{"formula": "BaTb₂NiO₅", "sg": "No. 71", "xc": "DFT (r2SCAN)", "remark": "4f moments left out", "largest atomic magnetic moment [Bohr magnetons]": 1.53, "Js [T]": 0.00, "ferromagnetic stabilization energy relative to the lowest competing magnetic order [meV per magnetic atom]": -87}
{"formula": "YBO₃", "sg": "No. 167", "case": "temperature: 300", "xc": "Boltzmann equation in PET-MAD, on a structure that the potential relaxed and DFT didn't", "directionally averaged lattice contribution to the thermal conductivity at 300 K (MLFF + BTE) [W/(m K)]": 6.91, "phonon thermal conductivity in the direction of highest conductivity at 300 K from Boltzmann transport calculations with an ML potential [W/(m K)]": 7.28, "lattice thermal conductivity along the least conductive direction at 300 K (BTE, machine-learned potential) [W/(m K)]": 6.73, "max/min LTC anisotropy at 300 K (MLIP-BTE)": 1.08, "directionally averaged lattice thermal conductivity κL of the isotopically pure crystal at 300 K from the phonon BTE with an ML potential [W/(m K)]": 7.00, "average phonon linewidth-to-frequency ratio at 300 K from the Boltzmann transport equation with a machine-learned interatomic potential [%]": 1.9}
{"formula": "Li2GeSeS2", "sg": "Cmc21", "case": "temperature: 300", "xc": "Boltzmann equation in PET-MAD, on a structure that the potential relaxed and DFT didn't", "relative weight of the Wigner coherence term in κ_lat at 300 K (BTE with an ML interatomic potential) [%]": 2, "Γ_4ph/Γ_total of heat-carrying modes (300 K, BTE, ML potential) [%]": 15, "thermal-conductivity-weighted median phonon mean free path at 300 K from the BTE with a machine-learning interatomic potential [nm]": 62.4}
{"formula": "IrSn4", "sg": "P3121", "xc": "DFT (r2SCAN)", "formation enthalpy [eV per atom]": -0.17}
{"formula": "Bi₂Po₂S", "sg": "No. 166", "xc": "hybrid DFT (HSE06)", "calculated bandgap energy [eV]": 0.32}
{"formula": "KCu₂S₂", "sg": "No. 139", "xc": "DFT-PBEsol", "300 K nanowire resistivity for a square cross section 8 nm on a side [uOhm cm]": 49.4}
{"formula": "SrPt₃Be₂", "sg": "No. 191", "xc": "phonons alone in r²SCAN, at 300 K", "mean free path of conduction electrons at 300 K with the r2SCAN meta-GGA [nm]": 14.8}
{"formula": "SeCl₂", "sg": "No. 5", "xc": "r²SCAN+rVV10", "magnetization M [μ_B/atom]": 0.00}
{"formula": "sulvanite-type Cu₃TaSe₄", "xc": "DFT (r2SCAN)", "remark": "without LO-TO splitting", "ω_max(Γ) [cm-1]": 279}
{"formula": "ThRu2", "sg": "P63/mmc", "xc": "PET-MAD, harmonic, on a structure that the potential relaxed and DFT didn't", "MLIP-predicted lowest ω_opt(Γ) (< 0 if imaginary) [cm-1]": 20, "highest Γ-point phonon frequency without LO-TO splitting (machine-learning potential) [cm-1]": 225, "lowest phonon frequency at cell-doubling wavevectors from a machine-learning potential (negative if imaginary) [cm-1]": 18, "wavenumber of the largest imaginary mode from a machine-learned force field (written as negative, 0 if absent) [cm-1]": 0, "maximum phonon frequency (machine-learning potential) [cm-1]": 226, "average phonon frequency from a machine-learning interatomic potential [cm-1]": 118}
{"formula": "NaLiBe2F6", "sg": "C2/c", "xc": "DFT (r2SCAN)", "electronic contribution to the dielectric constant": 1.90}
{"formula": "LiSbTeO6", "sg": "R3", "xc": "r²SCAN, averaged at 300 K", "⟨mh*⟩ [m₀]": 4.13}
{"formula": "AgGaGeSe₄", "sg": "No. 82", "lab value": "AgGaGeSe4 (tetragonal, I-42d): density = 5.389 g/cm³ (calculated from X-ray cell)", "xc": "r²SCAN+rVV10", "mass density [g/cm3]": 5.41, "cohesion energy [eV per atom]": 3.45}
{"formula": "tetragonal LaOCl", "xc": "DFT (r2SCAN)", "remark": "without LO-TO splitting", "ω_max(Γ) [cm-1]": 464}
{"formula": "CeOsPN", "sg": "No. 129", "xc": "DFT-PBEsol", "electron-phonon resistivity at 300 K [uOhm cm]": 29.1}
{"formula": "Sr3Co(CN)3", "sg": "P63/m", "case": "temperature: 300", "xc": "Boltzmann equation in PET-OMat, on a structure that the potential relaxed and DFT didn't", "directionally averaged lattice contribution to the thermal conductivity at 300 K (MLFF + BTE) [W/(m K)]": 1.24, "phonon thermal conductivity in the direction of highest conductivity at 300 K from Boltzmann transport calculations with an ML potential [W/(m K)]": 1.66, "lattice thermal conductivity along the least conductive direction at 300 K (BTE, machine-learned potential) [W/(m K)]": 1.03, "max/min LTC anisotropy at 300 K (MLIP-BTE)": 1.62, "directionally averaged lattice thermal conductivity κL of the isotopically pure crystal at 300 K from the phonon BTE with an ML potential [W/(m K)]": 1.24, "average phonon linewidth-to-frequency ratio at 300 K from the Boltzmann transport equation with a machine-learned interatomic potential [%]": 7.0}
{"formula": "3R-MoSe₂", "sg": "No. 160", "xc": "r²SCAN+rVV10", "mean atomic volume [A^3/atom]": 20.6}
{"formula": "Hf₂GeTe₂", "sg": "No. 166", "xc": "r²SCAN+rVV10", "magnetization M [μ_B/atom]": 0.00}
{"formula": "Nb₂ReRu", "sg": "No. 225", "xc": "linear response in PBEsol", "electron-phonon interaction constant λ": 1.05}
{"formula": "ZrTa₂H₆", "sg": "No. 139", "case": "element: H", "xc": "a learned potential, harmonic, on a structure that the potential relaxed and DFT didn't", "MLIP-predicted lowest ω_opt(Γ) (< 0 if imaginary) [cm-1]": 110, "highest Γ-point phonon frequency without LO-TO splitting (machine-learning potential) [cm-1]": 1439, "lowest phonon frequency at cell-doubling wavevectors from a machine-learning potential (negative if imaginary) [cm-1]": 47, "wavenumber of the largest imaginary mode from a machine-learned force field (written as negative, 0 if absent) [cm-1]": 0, "maximum phonon frequency (machine-learning potential) [cm-1]": 1468, "average phonon frequency from a machine-learning interatomic potential [cm-1]": 902}
{"formula": "WC-type NbN", "sg": "No. 187", "lab value": "NbN (phase not stated): cohesive energy = 7.52 eV per atom; NbN (δ, cubic, B1 (rock-salt), Fm-3m): density = 8.2 g/cm³ (directly measured density)", "xc": "DFT (r2SCAN)", "mass density [g/cm3]": 8.17, "formation energy ΔEcp relative to the most competing phases [meV/atom]": -97, "cohesion energy [eV per atom]": 6.94, "total DOS at the Fermi energy [per eV per atom]": 0.08}
{"formula": "LaYO₂I₂", "sg": "No. 99", "xc": "r²SCAN+D4", "energy of exfoliation [meV Å⁻²]": 12.1}
{"formula": "Ba₄BiNTe", "sg": "No. 107", "case": "element: Ba", "xc": "PBEsol, harmonic", "lowest optical phonon frequency at Γ (PBEsol, negative if imaginary) [cm-1]": 31, "highest Γ-point phonon frequency without LO-TO splitting (PBEsol) [cm-1]": 380, "PBEsol-calculated frequency of the lowest-lying cell-doubling phonon (negative for an unstable mode) [cm-1]": 17, "PBEsol frequency of the most unstable phonon mode (negative, or 0 if no mode is unstable) [cm-1]": 0, "maximum lattice vibrational frequency at the PBEsol level [cm-1]": 407, "average phonon frequency (PBEsol) [cm-1]": 106}
{"formula": "Rh₂NbIn", "sg": "No. 225", "xc": "DFT (r2SCAN)", "formation enthalpy [eV per atom]": -0.44}
{"formula": "Al₂CF₂", "sg": "No. 156", "xc": "r²SCAN+D4", "formation enthalpy [eV per atom]": -1.68}
{"formula": "Li3Ge2Cl7", "sg": "P-1", "xc": "DFT (r2SCAN)", "electronic contribution to the dielectric constant": 3.67}
{"formula": "RbSr₃BiO₆", "sg": "No. 167", "xc": "DFT (r2SCAN)", "formation enthalpy [eV per atom]": -2.21}
{"formula": "BiBr", "sg": "No. 63", "xc": "r²SCAN with spin-orbit coupling", "signed inversion gap at the r2SCAN level (positive if normal, negative if inverted) [eV]": -0.94}
{"formula": "ThOS", "sg": "No. 129", "lab value": "density = 8.78 g/cm³ (PbFCl type, X-ray density)", "xc": "DFT (r2SCAN)", "mass density [g/cm3]": 8.68, "formation energy ΔEcp relative to the most competing phases [meV/atom]": -103, "cohesion energy [eV per atom]": 7.27}
{"formula": "LiYMo₂O₈", "sg": "No. 2", "xc": "DFT (r2SCAN)", "formation enthalpy [eV per atom]": -2.60}
{"formula": "RaPdH₃", "sg": "No. 139", "xc": "hybrid DFT (HSE06)", "mean atomic volume [A^3/atom]": 14.7}
{"formula": "Li2US3", "sg": "C2/m", "xc": "DFT (r2SCAN)", "remark": "the magnetic order is undecided", "largest atomic magnetic moment [Bohr magnetons]": 1.91, "Js [T]": 0.19, "magnitude of the spin polarisation P at the Fermi energy [%]": 100, "ferromagnetic stabilization energy relative to the lowest competing magnetic order [meV per magnetic atom]": 1}